First-principles data

Ga2GeSe (I-42d) / DFT (r2SCAN) / electron density of states mass 0.057 m_e / effective density of conduction states at 300 K 3.4e+17 per cm³ / distance to the next conduction band 0.90 eV / hole mass 0.52 m_e / hole density of states mass 2.2 m_e / effective density of valence states at 300 K 8.3e+19 per cm³